Ga8Te2Se3S3 (P3m1), Si substituting for Ga (site 2 of 8), 1 in 24 | LDA | calculated gap between filled and empty levels: 0.000 eV
zinc-blende AlAs (F-43m), (110) surface, 22.3 Å film | revTPSS | ionization energy: 5.4 eV; vs measured: AlAs (F-43m): ionisation energy = 6 eV
trigonal Pb₂AlCo₂ (P3̄m1, #164) | EAM (force field) | lowest optical phonon at the zone centre (negative if imaginary): 53.79 cm⁻¹
monoclinic CdCaCl₄ (C2/m, #12), two-dimensional structure, 1 monolayer | PBE+D3(BJ) | formation energy: -1.8 eV per atom
periclase (magnesium oxide), Hᵢ× defect, 32-atom supercell | PBE | calculated widest gap near the Fermi level: 2.033 eV | calculated gap between filled and empty levels: 0.985 eV; vs measured: undoped MgO (Fm-3m): band gap = 7.77 eV
ZrSi2 (Fddd), (001) surface, 11.2 Å film | PBEsol | surface energy: 1.9 J/m²
NiS (P42/mmc), (101) surface, 8.5 Å film | LDA | ionization energy: 5.3 eV
Ca2WMoO8 (C2) | HSE06@PBE | calculated widest gap near the Fermi level: 5.415 eV | calculated gap between filled and empty levels: 5.415 eV